| Crystal | Symmetry | Theory | Remark | Result |
|---|---|---|---|---|
| SrLa3Pd8 | R3m, no. 160 | r2SCAN meta-GGA | metallic, and in good metals electrons carry most of the heat | bulk modulus divided by modulus of rigidity 3.47; longitudinal acoustic velocity 4.00 km/s; transverse sound velocity 1.82 km/s; mean sound velocity vm 2.05 km/s; Debye temperature θD 225 K; minimum phonon thermal conductivity 0.58 W/(m·K) |
| K2NpTaO6 | Fm-3m | r2SCAN+U | - | magnitude of the Np spin magnetic moment with spin-orbit coupling 1.70 μB |